Computed values

crystal & space group & case & functional & remark & result \\
\hline
F7 In3 Se1 & - & neutral vacancy on the F sublattice (site 1 of 3) in a sheet, simulation box of 33 atoms & HISS & doubtful & ionisation energy 4.32 eV \\
As1 Ga3 P2 & P3m1 & Ga-site Cd (site 4 of 6), 1 of 18 replaced & DFT (LDA) & doubtful: it includes the strain energy of another functional's geometry & ΔE_sub 1.15 eV \\
ordered Ga0.875Al0.125As & Fmm2 & Ga-site Si (site 2 of 3), 1 of 14 replaced & DFT-PBEsol & doubtful & ΔE_sub 1.14 eV \\
Mg6PtGa2 & P-62m & (10-10) surface, 6.7 Å film & DFT-HSE06 & doubtful: it includes the strain energy of another functional's geometry & surface energy 0.87 J/m² \\
Ag6 Co3 Cu6 Ru1 & Pm & - & MACE-MPA-0 (machine-learned potential) & - & volume per atom 14.4 Å³ per atom \\
Rh2 Sc3 & P-3m1 & - & DFT (LDA) & doubtful: it includes the strain energy of another functional's geometry & heat of formation -0.75 eV atom⁻¹ \\
Ba3 S7 Ti2 & I4/mmm & neutral vacancy on the Ba sublattice (12-fold site), 24-atom simulation cell, with respect to the elemental phases & DFT-PBEsol & doubtful: the cell's symmetry or starting geometry may have kept it from a lower structure & formation enthalpy 6.80 eV \\
ZrNiGe half-Heusler & - & - & DFT-PBEsol & without LO-TO splitting & ω_max(Γ) 254 cm^-1 \\